Simulation summary

We ran r2SCAN+SOC on a Sb-on-Te substitution in a sheet of Pt3Se5Te (substitution level 1/4) (remark: doubtful) and found that its vacuum work function is 5.6 eV.
When Ni5Pd2Pt2(100) (space group C2/m) (10.4 Å thick film) is calculated with HISS, the vacuum work function is 4.5 eV.
We ran HSE06 on Cu5In(10-10) (space group P-62m) (15.9 Å thick film) and found that its vacuum work function is 4.3 eV.
When Ir4RuY5(110) (space group P4/mmm) (9.6 Å thick film) is calculated with r2SCAN+SOC (remark: doubtful: it includes the strain energy of another functional's geometry), the γ_surf is 1.6 J m⁻².
When a two-dimensional (2D) nanosheet of HfSTe (space group P3m1) (3-layer stack) is calculated with LDA, the electronic density of states near the Fermi level (within about 0.2 eV) is 0.215 states/eV per atom.
We ran mBEEF on Sb substituting for S in 3R beta-CuCNS (space group R3m) (1 in 8) (remark: doubtful: it includes the strain energy of another functional's geometry) and found that its energy of substitution is 1.7 eV.
We ran SevenNet-0 (machine-learned potential) on O6ThZr2 (space group C2/m) and found that its enthalpy of formation is -3.5 eV atom⁻¹.
When neutral interstitial H in F4H4O2RbV (space group C2/c) (supercell of 24 atoms) is calculated with WC, the total spin moment per cell is 5 μ_B and the maximum site-projected spin moment is 2.316 μ_B.
When Ca2MgS3(10-10) (space group P-3m1) (10.1 Å thick film) is calculated with PBEsol, the ionization potential (IP) is 5.1 eV.
When FeN2(010) (space group Pnnm) (9.1 Å thick film) is calculated with TM (remark: doubtful), the vacuum work function is 4.2 eV.
When Pd9PtSn2 (space group P4/mmm) is calculated with PBEsol, the electronic density of states near the Fermi level (within about 0.4 eV) is 0.910 states/eV per atom.
We ran MEAM (force field) on Al(0001) (space group R-3m) (14.0 Å thick film) and found that its γ_surf is 0.6 J m⁻². Measurements on Al (Fm-3m) find a mean surface energy of 1.14 J/m² (at 23-32% of melting temperature, possibly oxidized surface, void annealing).
We ran HSE06 on S2Y (space group P21/c) and found that its computed lowest direct bandgap is 1.822 eV.
When full-Heusler Co2MnSn is calculated with WC, the magnetic moment is 1.3 μ_B/atom. When Co2MnSn (Fm-3m) is measured, the saturation moment per atom is 1.27 μB.
We ran rev-vdW-DF2 on a thin (101)-oriented layer of Ag4Ca5Zn (approx. thickness: 7 Å, orientation: {510} (parent cubic basis), substitution: Cu for outermost Ag) and found that its computed band-gap energy is 0.0 eV.
When Co3Pt2NiSi3 (space group P3m1) is calculated with r2SCAN (remark: without LO-TO splitting), the ω_max(Γ) is 447 1/cm.
We ran vdW-DF on the (100) surface of CsRh2As2 (space group I4/mmm) (8.0 Å film) and found that its electronic density of states near the Fermi level (within about 0.2 eV) is 0.749 states/eV per atom.
We ran HSE06 on a neutral Be vacancy (10-fold site) in Be12Nb (space group I4/mmm) (supercell of 52 atoms) and found that its electronic density of states near the Fermi level (within about 0.4 eV) is 0.165 states/eV per atom.
We ran LDA on P substituting for Se in Ag3NO3Se (space group R3c) (1 in 4) and found that its computed largest gap near E_F is 0.708 eV and its computed energy gap between occupied and unoccupied states is 0.000 eV.
When CaRuY2 (space group P4/mmm) is calculated with r2SCAN, the cell volume per atom is 29 Å3/atom.
We ran HSE03 on a neutral P vacancy (next to 2 Ga and 2 In) in GaIn3P2Sb2 (space group Pm) (supercell of 32 atoms) and found that its electronic density of states near the Fermi level (within about 0.4 eV) is 0.150 states/eV per atom.
We ran r2SCAN on a B-on-C substitution in CMo2NTa2 (space group P-3m1) (substitution level 1/4) and found that its energy of substitution is 0.4 eV.
We ran r2SCAN+rVV10 on a Sn-on-Ru substitution (site 2 of 2) in nine-layer rhombohedral BaO3Ru (substitution level 1/6) (remark: doubtful: it includes the strain energy of another functional's geometry) and found that its energy of substitution is -1.3 eV.
We ran PBEsol on Sr substituting for Nb in fergusonite YNbO4 (space group C2/c) (1 in 4) and found that its energy of substitution is 7.7 eV.
We ran r2SCAN on B5Fe12Si (space group Immm) and found that its electronic density of states near the Fermi level (within about 0.4 eV) is 0.577 states/eV per atom, its DOS spin polarization near E_F is -38.39 % and its maximum site-projected spin moment is 2.688 μ_B.
We ran r2SCAN on N substituting for C (next to 1 Ti and 3 W) in WTiSiC3 (space group P3m1) (1 in 12) and found that its energy of substitution is -1.6 eV.
We ran HSE06 on CrF6La (space group Fm-3m) and found that its enthalpy of formation is -3.7 eV atom⁻¹.
When HfLu3N4Sc (space group Cm) is calculated with OFR2 (remark: doubtful: it includes the strain energy of another functional's geometry), the ΔH_mix relative to Sc4HfN4 (I4/m) and Lu4HfN4 (I4/m) is 9.227 meV/atom.
When a Sn-on-In substitution in Au2InSr (space group R-3m) (substitution level 1/8) is calculated with HSE06, the energy of substitution is 0.2 eV.
We ran r2SCAN+D3(BJ)-ATM on MoV10(100) (space group C2/m) (5.3 Å thick film) and found that its vacuum work function is 3.6 eV.
We ran HISS on the (010) surface of Co2P2O7 (space group P21/c) (4.8 Å film) (remark: not the ground state) and found that its maximum site-projected spin moment is 2.702 μ_B.
When a neutral O vacancy (next to 1 Mo and 1 V) in MoO10TiV2 (space group P4) (supercell of 28 atoms) is calculated with DD-PBE0 (remark: doubtful), the computed largest gap near E_F is 1.119 eV.